DFT results

With optB88-vdW, we obtain for a sheet of HfSSe in No. 12 (1 layer) a hole conductivity effective mass (directional harmonic mean) of 0.210 m₀.

Calculations on GeSiN2O in No. 9 with DFT (LDA) (remark: doubtful) yield a hole conductivity effective mass (directional harmonic mean) of 5.186 m₀.

Calculations on InGa2Se2S in No. 8 with r2SCAN+rVV10 yield a hole conductivity effective mass (directional harmonic mean) of 0.286 m₀.

With DFT (LDA), we obtain for the sodium selenide Na2Se3 in No. 36 a hole conductivity effective mass (directional harmonic mean) of 0.491 m₀.

Calculations on a sheet of indium bromide InBr in No. 63 (2 layers) with DFT (LDA) yield a hole conductivity effective mass (directional harmonic mean) of 0.167 m₀.

Calculations on a sheet of ZrNCl in R-3m (2 layers) with optB88-vdW yield a hole conductivity effective mass (directional harmonic mean) of 1.438 m₀.

Calculations on Cd3TeSSe in No. 8 with DFT-PBE yield a hole conductivity effective mass (directional harmonic mean) of 0.180 m₀, a G_H of 14.56 GPa, a Hill-averaged Young's modulus of 39.26 GPa, a frequency of the highest optical mode at Γ in the computed cell of 247.6 cm-1, an E_mix (ref. Cd3S2Se and Cd3Te2Se, both Cm) of 11.70 meV atom⁻¹ and a ν_H of 0.348.

Calculations on a sheet of indium gallium selenide InGaSe2 in No. 8 (2 layers) with PBE+D3(BJ) (remark: doubtful) yield a hole conductivity effective mass (directional harmonic mean) of 2.902 m₀.

With PBE+D3(BJ), we obtain for Sb2AsPO8 in Pm a hole conductivity effective mass (directional harmonic mean) of 0.767 m₀, a G_H of 24.68 GPa, a Hill-averaged Young's modulus of 60.91 GPa, a frequency of the highest optical mode at Γ in the computed cell of 1010 cm-1, an E_mix (ref. SbAsO4 and SbPO4, both P21/m) of 6.070 meV atom⁻¹ and a ν_H of 0.234.

With DFT-r2SCAN, we obtain for fluorite CdF2 in Fm-3m a hole conductivity effective mass (directional harmonic mean) of 2.754 m₀.

With DFT-PBE, we obtain for Cs4NaLiSb2Cl12 in No. 139 a hole conductivity effective mass (directional harmonic mean) of 0.341 m₀.

Calculations on In3Al2P4Sb in No. 8 with DFT-PBEsol yield a hole conductivity effective mass (directional harmonic mean) of 0.321 m₀, a G_H of 33.56 GPa, a Hill-averaged Young's modulus of 86.23 GPa, a ν_H of 0.285 and an empirical-model Hv of 5.068 GPa.